Computed values

WTiC2 in P31m, No. 157 by r2SCAN+rVV10 → electronic DOS in a window of about ±0.4 eV centered on the Fermi energy 0.407 states/eV per atom
In4N2PSb in Cm by GGA-PBEsol → theoretical E_gap 0.00 eV
Ca2Pd2Bi in P4/mbm, No. 127, (100) slab, film 11.6 angstroms in thickness by optB86b-vdW → E_vac − E_F 3.14 eV
V4N in Pm-3m, No. 221 by MS-PBEl → V/N 12.0 Å3/atom
α-tungsten diphosphide, (010) slab, film 9.4 angstroms in thickness by r²SCAN → E_surf 1.88 J/m²
Zr2VAl3 in R-3m, No. 166 by OFR2 → electronic DOS in a window of about ±0.4 eV centered on the Fermi energy 0.870 states/eV per atom
Ti4TaN4 in I4/m, neutral N vacancy, 36-atom cell by r²SCAN → average outward breathing displacement of the defect's nearest neighbours 0.044 angstrom, largest displacement of a host atom 0.103 angstrom
Co6Fe3AlIn2 in Immm, No. 71 by r²SCAN → compression modulus 170 GPa
VMoF6 in R-3, No. 148 by PET-OMat-S (machine-learned potential) → compression modulus 14 GPa
La2IrPd in P4/mmm, No. 123 by HSE (remark: doubtful: it includes the strain energy of another functional's geometry) → E_f -0.80 eV per atom
InPd2SbBi in C2/m, No. 12 by r²SCAN → average nearest-neighbor distance around Sb (CN = 9) 3.095 angstrom
UO3 in P212121, Se substituting for O (site 1 of 3), 1 in 24 by MACE-MPA-0 (machine-learned potential) → ΔE_sub 3.92 eV
CaPdCuZn in R3m, No. 160, (11-20) slab, film 4.3 angstroms in thickness by r2SCAN+D3(BJ) → E_surf 1.30 J/m²
Ti2RhSi2 in P4/mbm, No. 127, neutral Rh vacancy, calculated in a cell of 30 atoms by HSE → electronic DOS in a window of about ±0.4 eV centered on the Fermi energy 0.375 states/eV per atom
KRhTe2 in R3m, No. 160, (11-20) slab, film 10.2 angstroms in thickness by r²SCAN → E_surf 0.53 J/m²
MoPt8 in I4/mmm, No. 139 by MEAM (force field) → Voigt–Reuss–Hill shear modulus 67.89 GPa, E_VRH 188.8 GPa, elastic constant C11 411.1 GPa, elastic constant C12 211.7 GPa, elastic constant C13 248.7 GPa, elastic constant C33 345.5 GPa
YCd2BiO6 in R3, No. 146, neutral O self-interstitial, calculated in a cell of 30 atoms by DD-r2SCANH → theoretical E_LUMO − E_HOMO 2.762 eV
Sc2Bi2Sb2Te9, neutral Sb-on-Sc antisite (site 1 of 2) in a sheet, calculated in a cell of 30 atoms by r²SCAN (remark: doubtful) → E_vac − E_CBM 4.22 eV
TiVAl2 in P4/mmm, No. 123, Hf-on-Ti substitution, 1-in-9 replacement by HSE → ΔE_sub 0.43 eV
Ga4Al3P3As4 in Cm, neutral H interstitial, 28-atom cell by DFT-LDA (remark: doubtful) → M_tot per cell 0.001 μ_B, maximum atom-resolved spin moment 0.000 μ_B
WAlO4 in C2/m, No. 12, P-on-O substitution (site 1 of 3), 12.5% P doping by r²SCAN → theoretical largest gap near E_F 0.377 eV, theoretical E_LUMO − E_HOMO 0.283 eV
Pd2In in Pnma, No. 62, (010) slab, film 8.4 angstroms in thickness by GGA-PBEsol → E_surf 1.46 J/m²
barium peroxide (BaO2) in Cmce, No. 64, neutral Ba vacancy (site 1 of 2), supercell size: 24 atoms, chemical potential limit: O-rich by HSE (remark: doubtful: it includes the strain energy of another functional's geometry) → energy of formation 1.45 eV
Sr3CaS4 in P4/mmm, N substituting for S (next to 6 Sr), 1 in 16 by r²SCAN → theoretical largest gap near E_F 1.254 eV, theoretical E_LUMO − E_HOMO 1.064 eV